DFT results

ZrMoGe4 (space group No. 22), with the lattice vectors of TiMoGe4; r2SCAN meta-GGA; ⟨d_NN⟩ 2.581 Å; ⟨d⟩ from the Zr site to its 10 NNs 2.773 Å
CsCl-type AgLi, with the lattice vectors of AgZn; DFT (PBEsol); ⟨d_NN⟩ 2.698 Å; ⟨d⟩ from the Li site to its 8 NNs 2.698 Å